Computed values

crystal  symmetry  case  theory  remark  result  expt.
monoclinic Pt₃PdGeSi₃  Pm  -  DFT-r2SCAN  -  unit-cell parameter a 5.660 Å; lattice constant b 3.599 Å; cell length c 6.041 Å; ρ 11.45 g/cm³; mean nearest-neighbor separation 2.430 Å; β (conventional cell) 90.11 deg  -
rhombohedral Na₂Ba₆TaBiO₁₂  R-3  -  MACE-MPA-0+D3(BJ) (machine-learned potential)  -  Hill shear modulus 40.34 GPa; Young's modulus E in the Hill approximation 103.9 GPa; elastic tensor component C11 136.5 GPa; elastic tensor component C12 61.66 GPa; elastic tensor component C13 47.87 GPa; elastic tensor component C33 147.2 GPa  -
TiSnS4  I-4  -3% uniaxial strain along [001]  HSE03  -  calculated minimum direct band gap 2.154 eV  -
cubic NbC  -  -  DFT-PBEsol  -  DOS within ~0.2 eV of EF 0.360 states/eV per atom; average vF 8.203 10⁵ m/s; Hill shear modulus 215.0 GPa; Young's modulus E in the Hill approximation 527.6 GPa; elastic tensor component C11 723.1 GPa; elastic tensor component C12 121.8 GPa  shear modulus 167 GPa (average shear modulus), Young's modulus 580 GPa, C11 620 GPa (rock salt, single crystal), C12 200 GPa (rock salt, single crystal)
R8 Si  R-3  +2% biaxial strain in the (0001) plane, other dimensions held  spline MEAM (force field)  doubtful: the cells may differ in a second way, such as a distortion that only some of them made, so their differences needn't come from the stated change  strain energy 88.00 meV atom⁻¹; direction-averaged in-plane stress σip (positive for tension) 1.317 GPa  -
trigonal Ga₂Ge₂Te₅  P-3m1  on the lattice of Sc2Ge2Te5  rVV10  -  frequency of the lowest Γ-point optical mode (negative values denote imaginary frequencies) -63.94 1/cm  -
cubic KGeI₃  -  -  DFT-PBEsol  -  average volume per atom 40 Å^3/atom  -
Ni2Cu3  C2/m  -  DFT-r2SCAN  doubtful  DOS within ~0.2 eV of EF 0.708 states/eV per atom  -
orthorhombic Fe₂Ge₃Si  Fmm2  -  DFT-PBEsol  -  longest Ge bond length in the first coordination shell 3.113 Å  -
vanadium sulfide VS₂  -  ultrathin sheet  DFT-PBE  -  largest atomic spin magnetic moment 0.933 μ_B  -
hexagonal scandium titanium oxide Sc₃TiO₆  P-62m  on the lattice of Y3TiO6  HSEsol  -  calculated VBM–CBM gap 0.0 eV  -
Te  Pm-3m  -1% uniaxial strain along [110]  DFT-r2SCAN  -  DOS within ~0.2 eV of EF 0.560 states/eV per atom; average vF 15.68 10⁵ m/s; strain energy 0.192 meV atom⁻¹; uniaxial tensile stress (negative in compression) -0.199 GPa  -
trigonal Cd₄S₃Se  P3m1  -  optB88-vdW  -  calculated VBM–CBM gap 0.6 eV  -
trigonal GeSi₃  P3m1  +1.2% biaxial strain in the (0001) plane  Tersoff (force field)  -  strain energy 3.780 meV atom⁻¹; direction-averaged in-plane stress σip (positive for tension) 2.407 GPa  -
tetragonal potassium aluminum telluride KAlTe₂  I4/mcm  +1% biaxial strain in the (001) plane  DFT-PBEsol  -  strain perpendicular to the (001) plane -0.281 %  -
orthorhombic magnesium cobalt oxide MgCo₂O₃  Cmc2₁  -  DFT-r2SCAN  -  net magnetic moment μ 1.0 μB/atom  -